Relaxed structures from a DFT study of SiH4 adsorbed on Mo(321) precovered with 7.2 Br per nm²

They can include metastable forms and reference structures, such as a clean host or a free molecule. Learned potentials proposed many of the starting structures, and made any amorphous part.

A slab (Br8H4Mo66Si), relaxed in rev-vdW-DF2 with the first 30 atoms held:
79
Lattice="9.9571 0 0 -1.9914 11.1768 0 0 0 27.5" pbc="T T F"
Mo 0 0 6
Mo 7.966 1.863 6
Mo 5.974 3.726 6
Mo 3.983 5.588 6
Mo 1.991 7.451 6
Mo 0 9.314 6
Mo 2.987 0.532 6.841
Mo 0.996 2.395 6.841
Mo 8.961 4.258 6.841
Mo 6.97 6.121 6.841
Mo 4.978 7.983 6.841
Mo 2.987 9.846 6.841
Mo 5.974 1.065 7.683
Mo 3.983 2.927 7.683
Mo 1.991 4.79 7.683
Mo 0 6.653 7.683
Mo 7.966 8.516 7.683
Mo 5.974 10.379 7.683
Mo 8.961 1.597 8.525
Mo 6.97 3.46 8.525
Mo 4.978 5.322 8.525
Mo 2.987 7.185 8.525
Mo 0.996 9.048 8.525
Mo -0.996 10.911 8.525
Mo 3.983 0.266 9.366
Mo 1.991 2.129 9.366
Mo 0 3.992 9.366
Mo 7.966 5.854 9.366
Mo 5.974 7.717 9.366
Mo 3.983 9.58 9.366
Mo 6.985 0.797 10.2
Mo 4.995 2.68 10.233
Mo 3.005 4.521 10.215
Mo 1.01 6.398 10.228
Mo -0.974 8.25 10.205
Mo 6.984 10.109 10.229
Mo 0.021 1.308 11.009
Mo 2.032 8.775 11.044
Mo 0.048 10.626 11.036
Mo 7.991 3.175 11.069
Mo 6.002 5.052 11.072
Mo 4.019 6.884 11.066
Mo 5.023 0.003 11.908
Mo 2.978 1.865 11.856
Mo 1.014 3.725 11.876
Mo -0.977 5.595 11.858
Mo 6.994 7.429 11.908
Mo 4.98 9.325 11.895
Mo 5.976 2.331 12.722
Mo 8.004 9.782 12.699
Mo 7.983 0.478 12.827
Mo 3.967 4.2 12.829
Mo 2.026 6.099 12.76
Mo 0.068 7.925 12.765
Mo 1.018 1.075 13.426
Mo 8.99 2.892 13.418
Mo 5.033 6.72 13.492
Mo 3.07 8.52 13.466
Mo 1.002 10.426 13.461
Mo 6.974 4.789 13.589
Mo 3.933 1.489 14.336
Mo 1.945 3.446 14.322
Mo -0.08 5.248 14.294
Mo 7.996 7.26 14.344
Mo 6.019 8.972 14.37
Mo 3.872 10.964 14.402
Br 5 4.931 15.327
Br 0.105 8.942 15.382
Br 8.264 0.176 15.516
H -0.759 6.364 15.548
Br 8.243 3.706 15.789
Br 1.658 1.452 16.012
H 2.52 4.14 16.024
Br 3.644 8.877 16.028
Si 1.5 5.344 16.238
H 2.478 6.43 16.538
Br 5.173 1.252 16.561
Br 6.965 7.896 16.623
H 0.916 4.915 17.554

A slab (Br8H4Mo66Si), relaxed in rev-vdW-DF2 with the first 30 atoms held:
79
Lattice="9.9571 0 0 -1.9914 11.1768 0 0 0 27.5" pbc="T T F"
Mo 0 0 6
Mo 7.966 1.863 6
Mo 5.974 3.726 6
Mo 3.983 5.588 6
Mo 1.991 7.451 6
Mo 0 9.314 6
Mo 2.987 0.532 6.841
Mo 0.996 2.395 6.841
Mo 8.961 4.258 6.841
Mo 6.97 6.121 6.841
Mo 4.978 7.983 6.841
Mo 2.987 9.846 6.841
Mo 5.974 1.065 7.683
Mo 3.983 2.927 7.683
Mo 1.991 4.79 7.683
Mo 0 6.653 7.683
Mo 7.966 8.516 7.683
Mo 5.974 10.379 7.683
Mo 8.961 1.597 8.525
Mo 6.97 3.46 8.525
Mo 4.978 5.322 8.525
Mo 2.987 7.185 8.525
Mo 0.996 9.048 8.525
Mo -0.996 10.911 8.525
Mo 3.983 0.266 9.366
Mo 1.991 2.129 9.366
Mo 0 3.992 9.366
Mo 7.966 5.854 9.366
Mo 5.974 7.717 9.366
Mo 3.983 9.58 9.366
Mo 6.986 0.793 10.205
Mo 5.001 2.666 10.226
Mo 3.009 4.527 10.209
Mo 1.019 6.379 10.225
Mo -0.975 8.244 10.216
Mo 6.987 10.121 10.227
Mo 6.014 5.049 11.042
Mo 2.014 8.765 11.03
Mo 0.035 1.322 11.065
Mo 8.016 3.164 11.055
Mo 4.022 6.902 11.063
Mo 0.032 10.631 11.072
Mo 3.013 1.862 11.859
Mo 1.034 3.711 11.918
Mo -0.981 5.59 11.885
Mo 6.994 7.443 11.903
Mo 4.979 9.31 11.859
Mo 3.002 11.173 11.912
Mo 6.012 2.384 12.726
Mo 1.993 6.091 12.74
Mo 7.987 9.782 12.714
Mo 7.952 0.464 12.789
Mo 4.05 4.215 12.75
Mo -0.007 7.934 12.778
Mo 9.008 3.019 13.471
Mo 7.051 4.781 13.452
Mo 4.973 6.707 13.484
Mo 2.993 8.537 13.483
Mo 1.011 10.355 13.463
Mo 0.976 1.042 13.574
Mo 3.892 1.598 14.287
Mo 2.056 3.447 14.297
Mo 7.956 7.189 14.306
Mo 5.904 8.977 14.327
Mo 3.972 10.911 14.298
Mo 0.021 5.333 14.407
Br 8.875 1.175 15.271
Br 4.083 5.039 15.379
H 0.614 6.843 15.728
Br 2.239 0.075 15.822
Br 7.647 5.155 16.026
Br 3.802 8.926 16.072
Br 5.567 1.441 16.291
Br 7.486 8.726 16.387
Br 0.948 3.855 16.577
Si 0.832 7.137 17.222
H 0.786 8.622 17.323
H 2.165 6.612 17.616
H -0.268 6.523 18.01

A slab (Br8H4Mo66Si), relaxed in rev-vdW-DF2 with the first 30 atoms held:
79
Lattice="9.9571 0 0 -1.9914 11.1768 0 0 0 27.5" pbc="T T F"
Mo 0 0 6
Mo 7.966 1.863 6
Mo 5.974 3.726 6
Mo 3.983 5.588 6
Mo 1.991 7.451 6
Mo 0 9.314 6
Mo 2.987 0.532 6.841
Mo 0.996 2.395 6.841
Mo 8.961 4.258 6.841
Mo 6.97 6.121 6.841
Mo 4.978 7.983 6.841
Mo 2.987 9.846 6.841
Mo 5.974 1.065 7.683
Mo 3.983 2.927 7.683
Mo 1.991 4.79 7.683
Mo 0 6.653 7.683
Mo 7.966 8.516 7.683
Mo 5.974 10.379 7.683
Mo 8.961 1.597 8.525
Mo 6.97 3.46 8.525
Mo 4.978 5.322 8.525
Mo 2.987 7.185 8.525
Mo 0.996 9.048 8.525
Mo -0.996 10.911 8.525
Mo 3.983 0.266 9.366
Mo 1.991 2.129 9.366
Mo 0 3.992 9.366
Mo 7.966 5.854 9.366
Mo 5.974 7.717 9.366
Mo 3.983 9.58 9.366
Mo 6.985 0.805 10.191
Mo 4.995 2.677 10.231
Mo 3.009 4.525 10.212
Mo 1.014 6.396 10.225
Mo -0.978 8.245 10.194
Mo 6.975 10.11 10.222
Mo 0.026 1.306 11.009
Mo 0.046 10.622 11.029
Mo 7.994 3.175 11.066
Mo 5.999 5.055 11.076
Mo 4.019 6.899 11.088
Mo 2.036 8.768 11.056
Mo 2.98 1.876 11.847
Mo -0.975 5.58 11.847
Mo 1.019 3.719 11.873
Mo 6.998 7.428 11.901
Mo 4.996 9.332 11.901
Mo 3.032 11.158 11.924
Mo 5.974 2.322 12.714
Mo 8.027 9.788 12.693
Mo 7.985 0.485 12.806
Mo 3.978 4.205 12.832
Mo 2.029 6.071 12.754
Mo 0.036 7.909 12.761
Mo 1.032 1.062 13.434
Mo 8.991 2.897 13.424
Mo 1.016 10.488 13.449
Mo 5.03 6.76 13.501
Mo 2.984 8.489 13.549
Mo 6.994 4.788 13.586
Mo 3.966 1.508 14.35
Mo 1.968 3.419 14.318
Mo -0.058 5.239 14.293
Mo 7.997 7.202 14.325
Mo 6.114 9.021 14.341
Mo 3.896 10.957 14.404
Br 5.024 4.96 15.329
Br 0.712 8.763 15.28
Br 8.275 0.264 15.474
H -0.702 6.387 15.539
Br 8.249 3.724 15.802
Br 1.651 1.424 16.019
H 2.56 4.098 16.018
Br 3.949 8.845 16.064
Si 1.525 5.283 16.249
Br 5.164 1.196 16.585
H 2.492 6.378 16.561
Br 7.316 8.157 16.589
H 0.949 4.84 17.563

A slab (Br8H4Mo66Si), relaxed in rev-vdW-DF2 with the first 30 atoms held:
79
Lattice="9.9571 0 0 -1.9914 11.1768 0 0 0 27.5" pbc="T T F"
Mo 0 0 6
Mo 7.966 1.863 6
Mo 5.974 3.726 6
Mo 3.983 5.588 6
Mo 1.991 7.451 6
Mo 0 9.314 6
Mo 2.987 0.532 6.841
Mo 0.996 2.395 6.841
Mo 8.961 4.258 6.841
Mo 6.97 6.121 6.841
Mo 4.978 7.983 6.841
Mo 2.987 9.846 6.841
Mo 5.974 1.065 7.683
Mo 3.983 2.927 7.683
Mo 1.991 4.79 7.683
Mo 0 6.653 7.683
Mo 7.966 8.516 7.683
Mo 5.974 10.379 7.683
Mo 8.961 1.597 8.525
Mo 6.97 3.46 8.525
Mo 4.978 5.322 8.525
Mo 2.987 7.185 8.525
Mo 0.996 9.048 8.525
Mo -0.996 10.911 8.525
Mo 3.983 0.266 9.366
Mo 1.991 2.129 9.366
Mo 0 3.992 9.366
Mo 7.966 5.854 9.366
Mo 5.974 7.717 9.366
Mo 3.983 9.58 9.366
Mo 6.98 0.807 10.212
Mo 4.999 2.665 10.243
Mo 3.006 4.522 10.208
Mo 1.018 6.396 10.231
Mo -0.977 8.236 10.205
Mo 6.979 10.119 10.219
Mo 0.027 1.321 11.021
Mo 0.042 10.613 11.031
Mo 8 3.185 11.069
Mo 6.005 5.045 11.058
Mo 4.013 6.902 11.079
Mo 2.029 8.762 11.062
Mo 2.981 1.868 11.87
Mo 1.017 3.721 11.879
Mo -0.975 5.59 11.873
Mo 6.993 7.453 11.909
Mo 4.999 9.307 11.857
Mo 3.02 11.158 11.915
Mo 5.99 2.33 12.734
Mo 2.033 6.05 12.746
Mo 8.001 9.838 12.694
Mo 8.027 0.488 12.758
Mo 3.971 4.208 12.822
Mo -0.007 7.927 12.797
Mo 1.057 1.029 13.436
Mo 1.019 10.441 13.444
Mo 8.964 2.917 13.455
Mo 7.013 4.847 13.523
Mo 5 6.691 13.474
Mo 2.965 8.504 13.584
Mo 3.94 1.512 14.333
Mo -0.008 5.238 14.34
Mo 7.956 7.237 14.304
Mo 5.912 9.061 14.291
Mo 4.033 10.894 14.314
Mo 1.873 3.42 14.373
Br 5.248 3.687 15.209
Br 0.94 8.735 15.313
Br 8.067 1.299 15.393
H 0.6 6.233 15.772
H 2.695 4.014 15.942
Br 4.294 7.616 15.86
Br 1.624 1.388 16.012
Br 7.959 5.314 16.138
Br 7.59 8.957 16.298
Si 1.524 5.035 16.424
Br 4.936 0.304 16.577
H 2.489 6.005 17.021
H 0.808 4.416 17.582

A slab (Br8H4Mo66Si), relaxed in rev-vdW-DF2 with the first 30 atoms held:
79
Lattice="9.9571 0 0 -1.9914 11.1768 0 0 0 27.5" pbc="T T F"
Mo 0 0 6
Mo 7.966 1.863 6
Mo 5.974 3.726 6
Mo 3.983 5.588 6
Mo 1.991 7.451 6
Mo 0 9.314 6
Mo 2.987 0.532 6.841
Mo 0.996 2.395 6.841
Mo 8.961 4.258 6.841
Mo 6.97 6.121 6.841
Mo 4.978 7.983 6.841
Mo 2.987 9.846 6.841
Mo 5.974 1.065 7.683
Mo 3.983 2.927 7.683
Mo 1.991 4.79 7.683
Mo 0 6.653 7.683
Mo 7.966 8.516 7.683
Mo 5.974 10.379 7.683
Mo 8.961 1.597 8.525
Mo 6.97 3.46 8.525
Mo 4.978 5.322 8.525
Mo 2.987 7.185 8.525
Mo 0.996 9.048 8.525
Mo -0.996 10.911 8.525
Mo 3.983 0.266 9.366
Mo 1.991 2.129 9.366
Mo 0 3.992 9.366
Mo 7.966 5.854 9.366
Mo 5.974 7.717 9.366
Mo 3.983 9.58 9.366
Mo 6.985 0.797 10.2
Mo 4.996 2.68 10.233
Mo 3.006 4.521 10.215
Mo 1.01 6.398 10.228
Mo -0.974 8.25 10.205
Mo 6.984 10.109 10.229
Mo 0.021 1.308 11.009
Mo 2.032 8.775 11.044
Mo 0.048 10.626 11.036
Mo 7.991 3.175 11.069
Mo 6.002 5.052 11.072
Mo 4.019 6.884 11.065
Mo 5.023 0.003 11.908
Mo 2.978 1.865 11.856
Mo 1.014 3.725 11.875
Mo -0.977 5.596 11.858
Mo 6.994 7.429 11.909
Mo 4.98 9.325 11.895
Mo 5.976 2.331 12.722
Mo 8.004 9.782 12.699
Mo 7.983 0.478 12.827
Mo 3.968 4.2 12.828
Mo 2.026 6.1 12.76
Mo 0.068 7.926 12.765
Mo 1.019 1.075 13.426
Mo 8.99 2.892 13.418
Mo 5.033 6.72 13.492
Mo 3.071 8.52 13.466
Mo 1.002 10.427 13.461
Mo 6.975 4.789 13.589
Mo 3.933 1.49 14.337
Mo 1.945 3.446 14.322
Mo -0.08 5.248 14.293
Mo 7.995 7.26 14.344
Mo 6.018 8.972 14.37
Mo 3.873 10.965 14.403
Br 5.002 4.931 15.327
Br 0.104 8.942 15.382
Br 8.265 0.176 15.516
H -0.757 6.365 15.546
Br 8.243 3.707 15.788
Br 1.659 1.452 16.013
H 2.522 4.143 16.024
Br 3.644 8.879 16.029
Si 1.501 5.344 16.238
H 2.476 6.432 16.538
Br 5.175 1.255 16.561
Br 6.964 7.895 16.623
H 0.916 4.914 17.553

A slab (Br8H4Mo66Si), relaxed in rev-vdW-DF2 with the first 30 atoms held:
79
Lattice="9.9571 0 0 -1.9914 11.1768 0 0 0 27.5" pbc="T T F"
Mo 0 0 6
Mo 7.966 1.863 6
Mo 5.974 3.726 6
Mo 3.983 5.588 6
Mo 1.991 7.451 6
Mo 0 9.314 6
Mo 2.987 0.532 6.841
Mo 0.996 2.395 6.841
Mo 8.961 4.258 6.841
Mo 6.97 6.121 6.841
Mo 4.978 7.983 6.841
Mo 2.987 9.846 6.841
Mo 5.974 1.065 7.683
Mo 3.983 2.927 7.683
Mo 1.991 4.79 7.683
Mo 0 6.653 7.683
Mo 7.966 8.516 7.683
Mo 5.974 10.379 7.683
Mo 8.961 1.597 8.525
Mo 6.97 3.46 8.525
Mo 4.978 5.322 8.525
Mo 2.987 7.185 8.525
Mo 0.996 9.048 8.525
Mo -0.996 10.911 8.525
Mo 3.983 0.266 9.366
Mo 1.991 2.129 9.366
Mo 0 3.992 9.366
Mo 7.966 5.854 9.366
Mo 5.974 7.717 9.366
Mo 3.983 9.58 9.366
Mo 6.989 0.792 10.209
Mo 5.002 2.663 10.227
Mo 3.008 4.524 10.202
Mo 1.017 6.381 10.224
Mo -0.976 8.249 10.211
Mo 6.988 10.124 10.23
Mo 6.01 5.048 11.041
Mo 2.011 8.765 11.03
Mo 0.038 1.324 11.071
Mo 8.017 3.162 11.054
Mo 4.022 6.904 11.063
Mo 0.033 10.629 11.077
Mo 3.016 1.86 11.863
Mo 1.041 3.713 11.919
Mo -0.992 5.592 11.862
Mo 6.991 7.447 11.906
Mo 4.98 9.314 11.86
Mo 3.003 11.167 11.914
Mo 6.018 2.376 12.726
Mo 4.039 4.207 12.742
Mo 1.996 6.093 12.726
Mo 7.988 9.785 12.717
Mo 7.959 0.464 12.801
Mo -0.009 7.924 12.791
Mo 7.036 4.79 13.443
Mo 9.018 3.031 13.481
Mo 4.969 6.716 13.484
Mo 2.986 8.524 13.492
Mo 1.009 10.35 13.469
Mo 0.997 1.06 13.586
Mo 3.892 1.596 14.285
Mo 2.062 3.468 14.319
Mo 7.976 7.192 14.306
Mo 5.895 8.982 14.336
Mo 3.978 10.89 14.3
Mo -0.009 5.28 14.362
Br 8.908 1.212 15.291
Br 4.238 4.988 15.356
Br 2.257 0.072 15.836
Br 7.74 5.182 16.035
Br 3.757 8.889 16.075
Br 5.592 1.443 16.266
Br 7.506 8.729 16.368
Br 1.082 4.312 16.567
H 8.065 0.055 18.259
H 5.48 9.102 19.27
Si 5.379 10.581 19.407
H 3.945 10.986 19.411
H 6.025 11.011 20.679

A slab (Br8H4Mo66Si), relaxed in rev-vdW-DF2 with the first 30 atoms held:
79
Lattice="9.9571 0 0 -1.9914 11.1768 0 0 0 27.5" pbc="T T F"
Mo 0 0 6
Mo 7.966 1.863 6
Mo 5.974 3.726 6
Mo 3.983 5.588 6
Mo 1.991 7.451 6
Mo 0 9.314 6
Mo 2.987 0.532 6.841
Mo 0.996 2.395 6.841
Mo 8.961 4.258 6.841
Mo 6.97 6.121 6.841
Mo 4.978 7.983 6.841
Mo 2.987 9.846 6.841
Mo 5.974 1.065 7.683
Mo 3.983 2.927 7.683
Mo 1.991 4.79 7.683
Mo 0 6.653 7.683
Mo 7.966 8.516 7.683
Mo 5.974 10.379 7.683
Mo 8.961 1.597 8.525
Mo 6.97 3.46 8.525
Mo 4.978 5.322 8.525
Mo 2.987 7.185 8.525
Mo 0.996 9.048 8.525
Mo -0.996 10.911 8.525
Mo 3.983 0.266 9.366
Mo 1.991 2.129 9.366
Mo 0 3.992 9.366
Mo 7.966 5.854 9.366
Mo 5.974 7.717 9.366
Mo 3.983 9.58 9.366
Mo 6.99 0.807 10.198
Mo 4.993 2.67 10.229
Mo 3.006 4.52 10.209
Mo 1.017 6.398 10.226
Mo -0.97 8.248 10.212
Mo 6.984 10.113 10.219
Mo 0.022 1.311 11.032
Mo 0.045 10.622 11.045
Mo 7.992 3.176 11.071
Mo 6.003 5.038 11.073
Mo 4.033 6.9 11.077
Mo 2.047 8.777 11.073
Mo 2.972 1.866 11.855
Mo 1.012 3.728 11.906
Mo -0.973 5.582 11.853
Mo 7.003 7.413 11.911
Mo 5.023 9.338 11.874
Mo 3.024 11.169 11.907
Mo 5.972 2.315 12.73
Mo 2.015 6.083 12.718
Mo 8.009 9.783 12.718
Mo 8.002 0.5 12.804
Mo 3.966 4.192 12.807
Mo 0.048 7.915 12.777
Mo 1.027 1.072 13.446
Mo 8.971 2.943 13.453
Mo 4.989 6.78 13.494
Mo 3.024 8.524 13.513
Mo 1.02 10.472 13.473
Mo 6.958 4.769 13.572
Mo 1.976 3.456 14.293
Mo -0.108 5.308 14.307
Mo 8.011 7.127 14.297
Mo 6.065 9.05 14.303
Mo 3.924 10.899 14.34
Mo 3.912 1.514 14.367
Br 4.898 4.932 15.288
Br 1.066 8.666 15.339
Br 8.216 0.193 15.543
Br 8.189 3.79 15.858
Br 1.645 1.473 16.04
Br 1.558 5.118 16.32
Br 7.156 8.009 16.534
Br 5.031 0.744 16.581
H 3.692 8.16 17.272
H 4.445 6.147 18.409
Si 3.851 7.502 18.601
H 2.515 7.378 19.249
H 4.754 8.32 19.46

A slab (Br8H4Mo66Si), relaxed in rev-vdW-DF2 with the first 30 atoms held:
79
Lattice="9.9571 0 0 -1.9914 11.1768 0 0 0 27.5" pbc="T T F"
Mo 0 0 6
Mo 7.966 1.863 6
Mo 5.974 3.726 6
Mo 3.983 5.588 6
Mo 1.991 7.451 6
Mo 0 9.314 6
Mo 2.987 0.532 6.841
Mo 0.996 2.395 6.841
Mo 8.961 4.258 6.841
Mo 6.97 6.121 6.841
Mo 4.978 7.983 6.841
Mo 2.987 9.846 6.841
Mo 5.974 1.065 7.683
Mo 3.983 2.927 7.683
Mo 1.991 4.79 7.683
Mo 0 6.653 7.683
Mo 7.966 8.516 7.683
Mo 5.974 10.379 7.683
Mo 8.961 1.597 8.525
Mo 6.97 3.46 8.525
Mo 4.978 5.322 8.525
Mo 2.987 7.185 8.525
Mo 0.996 9.048 8.525
Mo -0.996 10.911 8.525
Mo 3.983 0.266 9.366
Mo 1.991 2.129 9.366
Mo 0 3.992 9.366
Mo 7.966 5.854 9.366
Mo 5.974 7.717 9.366
Mo 3.983 9.58 9.366
Mo 6.993 0.796 10.207
Mo 4.99 2.665 10.201
Mo 2.996 4.543 10.224
Mo 1.014 6.395 10.24
Mo -0.964 8.251 10.217
Mo 6.995 10.116 10.206
Mo 7.996 3.177 11.004
Mo 6.014 5.04 11.048
Mo 0.042 1.302 11.08
Mo 4.022 6.901 11.067
Mo 2.037 8.748 11.095
Mo 0.038 10.631 11.082
Mo 2.987 1.887 11.833
Mo 1.012 3.704 11.909
Mo -0.948 5.584 11.908
Mo 6.999 7.449 11.864
Mo 5.017 9.317 11.878
Mo 2.992 11.173 11.904
Mo 7.924 0.5 12.735
Mo 5.978 2.321 12.714
Mo 4.066 4.204 12.745
Mo 8.007 9.797 12.73
Mo 2.027 6.013 12.84
Mo 0.019 7.902 12.841
Mo 6.997 4.754 13.424
Mo 8.91 2.944 13.452
Mo 4.992 6.757 13.49
Mo 3.045 8.502 13.478
Mo 1.059 10.551 13.475
Mo 0.965 1.016 13.591
Mo 2.007 3.313 14.237
Mo 3.963 1.637 14.322
Mo 7.942 7.135 14.31
Mo 5.962 9.026 14.276
Mo -0.19 5.262 14.39
Mo 4.023 10.922 14.362
Br 5.252 4.892 15.337
Br 1.11 8.751 15.295
Br 8.031 10.352 15.443
Br 2.083 5.565 15.644
Br -0.084 2.745 15.922
Br 5.219 1.277 16.478
Br 4.726 9.37 16.502
Br 8.617 6.302 16.625
H 1.827 0.587 18.219
H 1.163 9.763 18.598
Si 0.585 10.977 19.242
H 3.673 0.636 19.804
H -0.345 10.569 20.331
